Simulation summary

| Formula | Space group | Case | Theory | Remark | Result |
|---|---|---|---|---|---|
| Hf(MeCp)2Me(OMe) adsorbed on bare Ru(0001) | - | coverage 0.63 per nm², reacted: split into HfC13H17O (on Ru) and CH3 (on Ru), 1 Hf-C bond opened | r2SCAN+rVV10 | this method missed its lab check; other products may be lower | energy change on reactive adsorption of the gas-phase molecule (negative if exothermic) -2.90 eV |
| Rh | Fm3̄m, no. 225 | Cl at a vacancy trap site, Cl adjacent to 12 Rh, relative to the vacancy-free host and Cl₂ gas | DFT-r2SCAN | not checked against measurements | E_sol (no ZPE) 2.71 eV; ZPE-corrected solution energy 2.72 eV |
| Dy-doped monoclinic Hf₀.₅Zr₀.₅O₂ (P21/c) with Dy on 12.5% of cation sites and charge-compensating vacancies on 3.12% of O sites | - | relaxed lattice parameters and positions (zero stress), one Hf₁₄Zr₁₄Dy₄O₆₂ SQS, no configurational averaging | r2SCAN+rVV10 | - | calculated density 7.952 g cm⁻³; effective infrared-active mode frequency 336 1/cm |
| gaseous PtF3 | - | name: platinum trifluoride | ωB97X-D3(BJ) | - | harmonic wavenumber of normal mode 1 of 6 in order of increasing frequency 119 1/cm; harmonic wavenumber of normal mode 2 of 6 in order of increasing frequency 150 1/cm; harmonic wavenumber of normal mode 3 of 6 in order of increasing frequency 251 1/cm; harmonic wavenumber of normal mode 4 of 6 in order of increasing frequency 655 1/cm; harmonic wavenumber of normal mode 5 of 6 in order of increasing frequency 691 1/cm; harmonic wavenumber of normal mode 6 of 6 in order of increasing frequency 699 1/cm |
| amorphous mixed oxide of indium, gallium and zinc in the atomic proportions 1:1:4 | - | In atom (bonded to 6 O; to 5 O without the defect; 2.64 Å from the defect) at interstitial H (charge -1; as a hydroxyl; nearest metals Zn at 2.3 Å, In at 2.6 Å, Ga at 2.7 Å, In at 2.8 Å and Ga at 2.8 Å) | DFT-r2SCAN | not checked against measurements; a learned potential made the glass; it may ionize in a larger cell; metals trap two of the electrons, and in HSE06 such forms are almost never as stable as charge +1; without the cell's charged background, about 0.2 eV higher per unit of positive charge; with the core hole its sign may differ | initial-state In 1s core-level shift (CLS) from the mean In binding energy in the defect-free film -0.17 eV; In 1s binding energy shift without final-state effects, relative to the same atom in the absence of the defect -0.34 eV |
| TaC | Fm3̄m, no. 225 | vacancy-mediated migration of Ru, substitutional on the Ta site, paired with V_Ta | optB86b-vdW on r2SCAN geometries | not checked against measurements; activation energies built on it missed their lab check | migration energy for three-dimensional diffusion 4.81 eV; highest saddle-point energy for solute jumps, relative to the most stable solute–vacancy pair 3.20 eV |
| 0.781 at.% Bi-substituted Ge (Fd-3m, impurity density 3.4×10²⁰ cm⁻³) | - | neutral dopants arranged periodically, fixed undoped r2SCAN cell, without spin-orbit interaction, Ec evaluated at L | HSE06 on r2SCAN geometries | not checked against measurements; the band edge that is followed isn't the host's outermost in this method | calculated forbidden energy gap of the dopant-free host 0.736 eV |
| clean TiN(100) | - | reaction [C5H7O2]* + MoCp2H2 → H* + [C5H7O2]MoH(C5H5)2* (MoCp2H2 = bis(cyclopentadienyl)dihydridomolybdenum) at a full inhibitor layer of acetylacetone (enol) (bound by Hacac → C5H7O2* + ½ H2; 3.4 per nm²), A = 1.78 nm², P = 10 Pa | transition-state theory on r2SCAN+rVV10 | not checked against measurements; a structure isn't fully relaxed; from a constrained structure, not a true saddle; with estimated vibrations | log10 of the first-order pre-exponential factor for reaction of the adsorbed species in s⁻¹ at 250 °C 12.3; common logarithm of the forward reaction rate coefficient (per second, from the adsorbed state) at 250 °C -45.7 |
| Co(0001) with adsorbed cyclo-CH₂CH₂CH₂CH₂CH₂CH₂ | - | - | r2SCAN+rVV10//rev-vdW-DF2 | the same calculation in rev-vdW-DF2 missed its lab check | adsorption energy E_ads (negative = bound) -0.69 eV; formation energy with CH₄(g) and H₂(g) as reference states 3.66 eV |
| gas-phase reaction MoCl5 + Si(OH)(OSiH3)3 → Mo(OSi(OSiH3)3)Cl4 + HCl | - | second reactant: a molecular model of a lone silanol; surface modeled: silica | ωB97X-D3(BJ) | - | doublet TS entropy relative to isolated reactants (T = 298 K, p = 1 bar) -220.6 J/(mol K); ΔZPVE from the separated reactants to the doublet TS -7.8 kJ/mol |
| helium–mercury neutral-atom pair in isolation | - | lowest state found, referenced to the free atoms | scalar-relativistic Hartree-Fock | not checked against measurements | pair interaction energy at an interatomic distance of 0.8 Å 60.57 eV; pair interaction energy at an interatomic distance of 0.9 Å 39.68 eV; pair interaction energy at an interatomic distance of 1 Å 26.45 eV; pair interaction energy at an interatomic distance of 1.1 Å 17.93 eV; pair interaction energy at an interatomic distance of 1.2 Å 12.38 eV; pair interaction energy at an interatomic distance of 1.3 Å 8.717 eV |
| elementary step *SiCl₃OC(CH₃)(CHC(CH₃)(O)) → *acac + *SiCl₃ over PtSi(011) (Si-terminated, cell with b < a < c) | - | acac: acetylacetonate | rev-vdW-DF2 | this method missed its lab check; only an estimate, as no saddle converged | apparent activation barrier, referenced to the gas-phase reactant -1.22 eV |
| β-Si₃N₄(0001) (6.0 NH₂/nm², 6.0 NH/nm²) | - | surface N atom (bonded to 2 H and Si, and to B of the adsorbate; donating an H bond to N; level with the adsorbate-free surface's top heavy atom) beside intact adsorbed BH3, surface coverage 0.67 nm⁻² | r2SCAN on r2SCAN+rVV10 geometries | - | net Bader charge of the nitrogen atom in the ground state -1.68 e; N Bader charge (core-hole state, incl. hole charge) -1.49 e |
| Al(tBu)3 adsorbed on α-cristobalite SiO2(101) with 4.9 single silanols per nm² | - | adsorbed without dissociation, 0.61/nm² | r2SCAN+rVV10 | - | surface preparation energy (distortion to the adsorption geometry) 0.22 eV; ΔE_def of the adsorbate 0.26 eV; interaction energy of the strained adsorbate and surface in the distortion/interaction analysis -2.04 eV; nonlocal correlation contribution to the adsorption energy (dispersion) -0.63 eV |
| a-InGaO (In:Ga = 2:1) | - | O atom (bonded to 3 In at 2.00 to 2.10 Å), quenched, defect-free, sample ID 2 | HSE06 on r2SCAN geometries | such values missed their lab check; a learned potential made the glass | C_Q (e²qQ/h) of ¹⁷O 5.78 MHz |
| HexSH adsorbed on Mo(110), with half a layer of O in threefold hollows (2×1) | - | adsorbed without dissociation, 0.89/nm² | r2SCAN+rVV10 | at best metastable, as a reacted form is lower in r2SCAN+rVV10 | length of the shortest adsorbate-to-surface S-Mo bond 2.43 Å; largest change in sulfur-carbon bond length on adsorption 0.013 Å; largest change in sulfur-hydrogen bond length on adsorption 0.011 Å |